First-principles data

compound & symmetry & theory & refractive index n (λ → ∞) & electronic part of the relative permittivity (ε$_{el}$) & real part of the complex refractive index at 589 nm & optical anisotropy Δn in the long-wavelength limit & birefringence at a wavelength of 589 nm & Abbe coefficient \\
\hline
monoclinic K$_3$AlSe$_3$ & P2$_1$/c, monoclinic & r2SCAN+rVV10 shifted to the HSE06 gap & 1.97 & 3.89 & 2.05 & 0.025 & 0.030 & 18 \\